First-principles data

amorphous InGaZnO4 (cooled at 270 K/ps), Ga atom (bonded to 4 O; 3.38 Å from the defect) at an O vacancy holding one H (charge +1; as H on metal; the missing O was bonded to 1 Ga and 3 Zn; nearest metals Ga at 1.8 Å, Zn at 2.1 Å, Zn at 2.3 Å, Zn at 2.8 Å and Zn at 2.9 Å) by r2SCAN (remark: not checked against measurements; a learned potential made the glass; without the cell's charged background, about 0.2 eV higher per unit of positive charge; with the core hole its sign may differ) → initial-state Ga 1s core-level shift (CLS) from the mean Ga binding energy in the defect-free film 0.33 eV, initial-state Ga 1s core-level binding energy shift relative to the same atom in the defect-free structure 0.26 eV